* amorphous In2O3, 13 O atoms (those within 4 Å of the defect) at an O vacancy holding one H (charge +1; as H on metal; the missing O was bonded to 4 In; nearest metals In at 2.0 Å, In at 2.4 Å, In at 2.5 Å, In at 2.6 Å and In at 3.4 Å): r2SCAN meta-GGA (remark: not checked against measurements; a learned potential made the glass; without the cell's charged background, about 0.2 eV higher per unit of positive charge) average O 1s XPS binding-energy shift (initial-state approximation, referenced to the same atoms without the defect) 0.08 eV
* amorphous In-Zn mixed oxide with a molar In-to-Zn ratio of 5:1, 11 non-hydroxyl O atoms (those within 4 Å of the defect) at interstitial H (charge +1; as a hydroxyl; nearest metals In at 2.6 Å, In at 2.6 Å, In at 2.6 Å, In at 2.8 Å and Zn at 2.8 Å): r2SCAN meta-GGA (remark: not checked against measurements; a learned potential made the glass; includes a lasting rearrangement of the glass; without the cell's charged background, about 0.2 eV higher per unit of positive charge) average O 1s XPS binding-energy shift (initial-state approximation, referenced to the same atoms without the defect) -0.06 eV
* amorphous In-Ga mixed oxide with a molar In-to-Ga ratio of 3:1, 12 O atoms (those within 4 Å of the defect) at an O vacancy holding one H (charge -1; as H on metal; the missing O was bonded to 2 In and 2 Ga; nearest metals Ga at 1.8 Å, In at 2.3 Å, In at 2.6 Å, Ga at 3.4 Å and Ga at 3.5 Å): r2SCAN meta-GGA (remark: not checked against measurements; a learned potential made the glass; the structure isn't a minimum in HSE06; it may ionize in a larger cell; metals trap two of the electrons, and in HSE06 such forms are almost never as stable as charge +1; includes a lasting rearrangement of the glass; without the cell's charged background, about 0.2 eV higher per unit of positive charge) average O 1s XPS binding-energy shift (initial-state approximation, referenced to the same atoms without the defect) 0.02 eV
* amorphous In-Ga mixed oxide with a molar In-to-Ga ratio of 1:5, 12 non-hydroxyl O atoms (those within 4 Å of the defect) at interstitial H (charge -1; as a hydroxyl; nearest metals Ga at 2.6 Å, Ga at 2.7 Å, Ga at 2.8 Å, Ga at 2.9 Å and Ga at 3.0 Å): r2SCAN meta-GGA (remark: not checked against measurements; a learned potential made the glass; metals trap two of the electrons, and in HSE06 such forms are almost never as stable as charge +1; includes a lasting rearrangement of the glass; without the cell's charged background, about 0.2 eV higher per unit of positive charge) average O 1s XPS binding-energy shift (initial-state approximation, referenced to the same atoms without the defect) 0.00 eV
* a-In–Ga–Zn–O with cation ratio In:Ga:Zn = 1:1:2, 11 O atoms (those within 4 Å of the defect) at an O vacancy holding one H (charge +1; as H on metal; the missing O was bonded to 2 In and 2 Zn; nearest metals Zn at 1.7 Å, In at 2.2 Å, In at 2.5 Å, Zn at 2.7 Å and Ga at 3.2 Å): r2SCAN meta-GGA (remark: not checked against measurements; a learned potential made the glass; without the cell's charged background, about 0.2 eV higher per unit of positive charge) average O 1s XPS binding-energy shift (initial-state approximation, referenced to the same atoms without the defect) 0.15 eV
* amorphous In-Ga mixed oxide with a molar In-to-Ga ratio of 1:2, 12 O atoms (those within 4 Å of the defect) at an O vacancy (charge 0; the missing O was bonded to 1 In and 2 Ga; nearest metals Ga at 1.6 Å, In at 1.7 Å, Ga at 1.9 Å, Ga at 3.0 Å and Ga at 3.4 Å): r2SCAN meta-GGA (remark: not checked against measurements; a learned potential made the glass) average O 1s XPS binding-energy shift (initial-state approximation, referenced to the same atoms without the defect) 0.14 eV
* Ga₂O₃ (amorphous), 14 O atoms (those within 4 Å of the defect) at interstitial H (charge -1; as H on metal; nearest metals Ga at 1.6 Å, Ga at 2.5 Å, Ga at 3.0 Å, Ga at 3.2 Å and Ga at 3.3 Å): r2SCAN meta-GGA (remark: not checked against measurements; a learned potential made the glass; usually not the lowest form at this charge; includes a lasting rearrangement of the glass; without the cell's charged background, about 0.2 eV higher per unit of positive charge) average O 1s XPS binding-energy shift (initial-state approximation, referenced to the same atoms without the defect) -0.11 eV